We ran hybrid DFT (HSE06) on the (110) surface of ScZrRuFe (space group F$\bar{4}$3m) (6.7-Å-thick slab) and found that its electronic density of states near the Fermi level (within about 0.2 eV) is 0.403 states/eV per atom, its spin polarization near E$_F$ is -3.17 % and its largest atomic spin magnetic moment is 2.739 Bohr magnetons.
When the (001) surface of Ca$_6$Pt$_5$Au (space group Immm) (7.3-Å-thick slab) is calculated with hybrid DFT (HSE06) (remark: doubtful), the electronic density of states near the Fermi level (within about 0.2 eV) is 0.221 states/eV per atom.
We ran DFT-PBEsol on Sc$_2$Ru$_3$Al (space group Cmmm) and found that its electronic density of states near the Fermi level (within about 0.2 eV) is 0.850 states/eV per atom.
When a (010) slab of MnFe$_3$Co (approximately 8 Å thick, indexed in the unit cell of the ordered structure) is calculated with DFT-PBEsol, the electronic density of states near the Fermi level (within about 0.2 eV) is 1.265 states/eV per atom, the spin polarization near E$_F$ is 13.31 % and the largest atomic spin magnetic moment is 2.484 Bohr magnetons.
When LaPd$_2$Sn$_2$ (space group C2/m) is calculated with v2-sregTM, the electronic density of states near the Fermi level (within about 0.2 eV) is 0.528 states/eV per atom.
When a (100) slab of V$_3$Mo (~9 Å slab cut parallel to the {100} planes of the cubic parent structure) is calculated with DFT (r2SCAN), the electronic density of states near the Fermi level (within about 0.2 eV) is 1.397 states/eV per atom.
When a (101) slab of Zr$_4$GaSi (approximately 8 Å thick, indexed in the unit cell of the ordered structure) is calculated with DFT (r2SCAN), the electronic density of states near the Fermi level (within about 0.2 eV) is 0.849 states/eV per atom.
We ran vdW-DF2 on the (001) surface of Pt$_3$AgCu$_8$ (space group C2/m) (6.4-Å-thick slab) (remark: doubtful) and found that its electronic density of states near the Fermi level (within about 0.2 eV) is 0.363 states/eV per atom.